r²SCAN gives rhombohedral Tb₃Cr₃Te₄ (R-3m) (remark: 4f moments left out; the magnetic order is undecided) a net magnetic moment μ of 0.00 μB per atom.
r²SCAN gives cubic BeAlB (F-43m) an average volume per atom of 10.1 Å³/atom.
r²SCAN predicts that orthorhombic Bi₂CdO₆ (Pnnm) has a net magnetic moment μ of 0.00 μB per atom.
r²SCAN predicts that triclinic Mn₆UO₁₂ (P-1) has a formation enthalpy of -2.27 eV per atom.